DFT results

N5 Sc4 Y1 (space group No. 166), -1% uniaxial strain parallel to [1-100] / MACE-MPA-0 (machine-learned potential) / strain energy 1.357 meV per atom / σ (uniaxial, tension positive) -3.570 GPa
B6 La1 Y2 (space group No. 166), +3% biaxial strain parallel to (0001), zero out-of-plane strain / PET-OMat-S (machine-learned potential) / strain energy 15.61 meV per atom / average in-plane stress (tensile positive) 5.452 GPa